DFT results

[r2SCAN+rVV10 with HSE06 band edges] Au2O(SeO3)2 (Pba2), H at an interstitial site: number of unpaired electrons in the +1 charge state = 0.00, number of unpaired electrons in the 0 charge state = 1, number of unpaired electrons in the -1 charge state = 2
[r2SCAN+rVV10] SnxHf1−xSe2 (x = 0.741) (P-3m1), chemically disordered alloy: volume per atom = 26.3 A^3/atom
[r2SCAN+rVV10 with HSE06 band edges] LiMg2InSe4 (Pmn21), In on the Mg site: number of unpaired electrons in the +1 charge state = 0.00, number of unpaired electrons in the 0 charge state = 1, number of unpaired electrons in the -1 charge state = 0.00
[r2SCAN] Rb3MgH5 (I4/mcm), neutral Mg vacancy, Mg-rich: defect formation enthalpy ΔHf = 1.90 eV
[r2SCAN with HSE06 band edges] BaSr2F6 (I4/mmm), Li atom occupying a Sr lattice site, optimal growth conditions for forming the defect (remark: further charges may be stable): E_form (EF at midgap) = -0.11 eV
[r2SCAN+rVV10] CdSe (P63mc): ΔE_hull = 0.0 meV/atom, cohesive energy per atom = 2.74 eV atom⁻¹, ρ_calc = 5.60 g/cc; vs measured: CdSe (cadmoselite, wurtzite type, P63mc): density = 5.66 g/cm³ (X-ray density)
[r2SCAN] Ba2CaWO6 (101) (I4/m), terminated by a half layer of Ca, with BaO beneath: directionally averaged tensile surface stress = 0.4 N/m
[HSE06] ordered AgGa0.5Al0.5Te2 (101) (I-4), Te-terminated, with Al beneath, from the bulk band edges: E_vac − E_CBM = 3.93 eV
[r2SCAN] LaVGe3 (10-11) (P63/mmc), terminated by a half layer of Ge, with V beneath and, on the other side, terminated by a half layer of Ge, with Ge beneath: average surface formation energy = 1.37 J m⁻², tensile surface stress averaged over both faces and all in-plane directions = 1.3 N/m
[r2SCAN] SrxCa1−xWO4 (x = 0.35) (I41/a), chemically disordered alloy: heat of formation = -2.88 eV atom⁻¹
[r2SCAN with HSE06 band edges] Sr2Zn2O2SeS (P3m1), O vacancy, crystallographic site 1c: x/a = 2/3, y/b = 1/3, z/c = 0.94 (remark: further charges may be stable): number of unpaired electrons in the +2 charge state = 0.00, number of unpaired electrons in the +1 charge state = 1, number of unpaired electrons in the 0 charge state = 0.00
[HSE06] Ca2Pt3O8 (R-3m), H at an interstitial site: ε(+/-) − Ev = 1.61 eV, Ec − ε(+/-) = 1.31 eV
[r2SCAN with HSE06 band edges] orthorhombic perovskite KCaF3, Nd atom occupying a Ca lattice site: number of unpaired electrons outside 4f shells in charge state +1 = 0.00, number of unpaired electrons outside 4f shells in charge state 0 = 1, number of unpaired electrons outside 4f shells in charge state -1 = 0.00
[r2SCAN] Hf2Pt2InSb (001) (I-42d), terminated by 2 Pt, with Hf2InSb beneath, from the bulk band edges: E_vac − E_CBM = 3.94 eV
[r2SCAN+rVV10] Ba3Al2Se6 (C2/c), (010) surface, ending in Ba over 2 Se: vertical relaxation of surface barium (negative towards the centre of the slab) = -0.48 Å
[HSE06] β-Ga2O3, complex of a Ca atom occupying a Ga lattice site and a Ti atom occupying a Ga lattice site: E_bind ((Ca_Ga-Ti_Ga) (q = +1) from Ca_Ga (q = 0) + Ti_Ga (q = +1), > 0 is attractive) = 0.42 eV, E_bind ((Ca_Ga-Ti_Ga) (q = 0) from Ca_Ga (q = -1) + Ti_Ga (q = +1), > 0 is attractive) = 0.70 eV
[r2SCAN] monoclinic AgSbS2 (102) (C2/c), S-terminated, with S and Ag2Sb2 beneath, from the bulk band edges: E_vac − E_CBM = 4.09 eV
[r2SCAN with HSE06 band edges] Sr2Zr7O16 (R-3), Sr on Zr's site, site 18f at 0.0 0.37 0.89 (remark: further charges may be stable): number of unpaired electrons in the 0 charge state = 0.00, number of unpaired electrons in the -1 charge state = 1, number of unpaired electrons in the -2 charge state = 0.00
[r2SCAN with HSE06 band edges] orthorhombic SrSnO3 (Pnma), O self-interstitial, optimal growth conditions for forming the defect (remark: further charges may be stable): E_form (EF at midgap) = 3.02 eV
[r2SCAN+U] LaVxTi1−xO3 (x = 0.625) (P21/c), chemically disordered alloy: heat of formation = -3.39 eV atom⁻¹
[r2SCAN+rVV10] HgxMg1−xTe (x = 0.629) (F-43m), chemically disordered alloy: volume per atom = 34.2 A^3/atom
[HSE06] NaMnF4 (010) (P21/c), F-terminated, with F and NaMn beneath, from the bulk band edges: E_vac − E_CBM = 4.90 eV
[HSE06] Bi2CuO4 (P4/ncc), (110) surface, ending in half a plane of Bi over 2 O, from the bulk band edges: E_vac − E_VBM = 4.76 eV
[r2SCAN with HSE06 band edges] Lu2Mo3O12 (Pbcn), Lu self-interstitial: number of unpaired electrons in the +3 charge state = 0.00, number of unpaired electrons in the +2 charge state = 1, number of unpaired electrons in the +1 charge state = 2